Simulation summary

CaInF6 (Fm-3m) by SCAN+rVV10 → formation enthalpy -2.80 eV atom⁻¹
Ta6V2Pt (Immm) by PET-OMAD-S (machine-learned potential) → formation enthalpy -0.16 eV atom⁻¹